1. unsupported (001) nanosheet comprising 6 cationic layers of orthorhombic Pca21-HfO₂, polar axis c, with 2 NH3 taken up on each face per 26 Å² cell, faces named by its polarization as cut: r2SCAN+rVV10 (remark: not checked against measurements; the film left that phase as it relaxed, and what it became depends on the search) layer-resolved ECoN, cation layer 1 from the positive (P+) polar surface 6.6, layer-resolved ECoN, cation layer 2 from the positive (P+) polar surface 6.8, layer-resolved ECoN, cation layer 3 from the positive (P+) polar surface 6.8, layer-resolved ECoN, cation layer 4 from the positive (P+) polar surface 6.8, layer-resolved ECoN, cation layer 5 from the positive (P+) polar surface 6.8, layer-resolved ECoN, cation layer 6 from the positive (P+) polar surface 6.6